| Compound | Space group | Case | Method | Shortest P–P distance [angstrom] | Minimum interatomic distance r_min for P-Sc pairs [angstrom] | Minimum interatomic distance r_min for P-Al pairs [angstrom] | Shortest Sc–Sc distance [angstrom] | Minimum interatomic distance r_min for Sc-Al pairs [angstrom] | Shortest Al–Al distance [angstrom] |
|---|---|---|---|---|---|---|---|---|---|
| cubic scandium trialuminide | Pm-3m | randomly distributed substitutional P on Al sites, 5.8 defects per 100 lattice sites, i.e. 8% of the Al sublattice | PBEsol | 3.14 | 2.63 | 2.58 | 3.57 | 2.76 | 2.78 |